amorphous Al$_{2}$O$_{3}$ with 7.2 OH/nm², reaction O-[C4H12NSi]* + Mo(NMe2)4 → O-Mo(NMe2)3* + [C4H12NSi]NMe2 (Mo(NMe2)4 = tetrakis(dimethylamido)molybdenum) at a full inhibitor layer of bis(dimethylamino)dimethylsilane (bound by SiMe2(NMe2)2 + H* → SiC4H12N* + C2H7N; 1.8 per nm²), less one molecule per cell,, 1.11 nm² cell, gas at 10 Pa
functional: transition-state theory on HSE06-D3(BJ)//r2SCAN+rVV10
remark: not checked against measurements; from a constrained structure, not a true saddle; its electronic state is in doubt; one patch of a glass that a learned potential made; the slab has a lower form; the true top may be higher; with estimated vibrations
log10[k(250 °C)/s⁻¹] for the adsorbed precursor state reacting: -11.3

amorphous HfO$_{2}$ with 6.7 OH/nm², reaction O-H* + HfI4 → O-HfI3* + HI at a full inhibitor layer of ethanol (bound by EtOH + OH* → C2H5O* + H2O; 5.9 per nm²), less one molecule per cell,, 1.19 nm² cell, gas at 10 Pa
functional: transition-state theory on rev-vdW-DF2//r2SCAN+rVV10
remark: not checked against measurements; a lower path may exist; an unconfirmed saddle; one patch of a glass that a learned potential made; with estimated vibrations
log10[k(250 °C)/s⁻¹] for the adsorbed precursor state reacting: -1.6

α-cristobalite SiO2(101) with 4.9 single silanols per nm², reaction O-[C3H9Si]* + MoO2Cl2 → O-MoOCl2(O[C3H9Si])* at a full inhibitor layer of (dimethylamino)trimethylsilane (bound by SiMe3(NMe2) + H* → SiC3H9* + C2H7N; 2.5 per nm²), less one molecule per cell,, 1.63 nm² cell, gas at 10 Pa
functional: transition-state theory on ωB97M-V//r2SCAN+rVV10
remark: not checked against measurements; with estimated vibrations
log10[k(400 °C)/s⁻¹] for the adsorbed precursor state reacting: -3.7

OH/NH-covered β-Si$_{3}$N$_{4}$(0001), with 6.0 OH nm⁻² and 6.0 NH nm⁻², reaction O-[C4H12NSi]* + MoO2Cl2 → O-MoOCl2(O[C4H12NSi])* at a full inhibitor layer of bis(dimethylamino)dimethylsilane (bound by SiMe2(NMe2)2 + H* → SiC4H12N* + C2H7N; 2.0 per nm²), 1.50 nm² cell, gas at 10 Pa
functional: transition-state theory on HSE06-D3(BJ)//r2SCAN+rVV10
remark: not checked against measurements; from a constrained structure, not a true saddle; the slab has a lower form; with estimated vibrations
log10[k(400 °C)/s⁻¹] for the adsorbed precursor state reacting: -6.7

clean Ru(0001), reaction RuCpEt(CO)2 → Ru(C5H5)Et(CO)* + CO* (RuCpEt(CO)2 = dicarbonyl(cyclopentadienyl)(ethyl)ruthenium) at a full inhibitor layer of acetic acid (bound by AcOH → C2H3O2* + ½ H2; 7.6 per nm²), 1.57 nm² cell, gas at 10 Pa
functional: transition-state theory on optB88-vdW//r2SCAN+rVV10
remark: not checked against measurements; a surface atom is drawn up, over an unknown barrier; from a constrained structure, not a true saddle; the top may be a constrained point on the way into the layer; with estimated vibrations
log10[k(250 °C)/s⁻¹] for the adsorbed precursor state reacting: -34.8

clean Mo(110), reaction HfCl4 → HfCl3* + Cl* at a full inhibitor layer of ethanol (bound by EtOH → C2H5O* + ½ H2; 5.9 per nm²), 1.54 nm² cell, gas at 10 Pa
functional: transition-state theory on optB88-vdW//r2SCAN+rVV10
remark: not checked against measurements; a higher saddle may lie on the way; from a constrained structure, not a true saddle; includes a rearrangement of the surface; the inhibitors move aside, over an unknown barrier; the top may be a constrained point on the way into the layer; with estimated vibrations
log10[k(250 °C)/s⁻¹] for the adsorbed precursor state reacting: 2.0

bare W(110), reaction [C2H5S]* + HfCp(NMe2)3 → NMe2* + [C2H5S]Hf(C5H5)(NMe2)2 (HfCp(NMe2)3 = (cyclopentadienyl)tris(dimethylamido)hafnium) at a full inhibitor layer of diethyl sulfide (bound by Et2S → C2H5S* + C2H5*; 2.7 per nm²), 1.48 nm² cell, gas at 10 Pa
functional: transition-state theory on optB88-vdW//r2SCAN+rVV10
remark: not checked against measurements; from a constrained structure, not a true saddle; with estimated vibrations
log10[k(250 °C)/s⁻¹] for the adsorbed precursor state reacting: -18.1

pristine TiN(100), reaction [C5H7O2]* + TiCl4 → Cl* + [C5H7O2]TiCl3* at a full inhibitor layer of acetylacetone (enol) (bound by Hacac → C5H7O2* + ½ H2; 3.4 per nm²), less one molecule per cell,, 1.78 nm² cell, gas at 10 Pa
functional: transition-state theory on rev-vdW-DF2//r2SCAN+rVV10
remark: not checked against measurements; from a constrained structure, not a true saddle; the adsorbed precursor is ionized, so this holds only at about one per cell; with estimated vibrations
log10[k(250 °C)/s⁻¹] for the adsorbed precursor state reacting: 8.1

amorphous TiO2 with 4.1 OH per nm², reaction Ru(acac)3 → Ru(acac)2* + acac* (Ru(acac)3 = tris(acetylacetonato)ruthenium), 1.46 nm² cell, gas at 10 Pa
functional: transition-state theory on rev-vdW-DF2//r2SCAN+rVV10
remark: this method missed its lab check on sticking probabilities; a lower, reacted state exists; one patch of a glass that a learned potential made; with estimated vibrations
log10[k(250 °C)/s⁻¹] for the adsorbed precursor state reacting: -1.7

clean Cu(111), reaction SiH3(nBu) → C4H11Si* + H* (by C-H scission; SiH3(nBu) = butylsilane), 0.88 nm² cell, gas at 10 Pa
functional: transition-state theory on rev-vdW-DF2//r2SCAN+rVV10
remark: this method missed its lab check on sticking probabilities; with estimated vibrations
log10[k(250 °C)/s⁻¹] for the adsorbed precursor state reacting: 1.4